Calculated properties

rhombohedral Co1 Mn3 O8 (R-3m); r2SCAN+U+rVV10; isochoric specific heat at 298 K: 0.577 J/(g K)
triclinic O7 Ti4 (P1); r2SCAN+U; isochoric specific heat at 298 K: 0.679 J/(g K)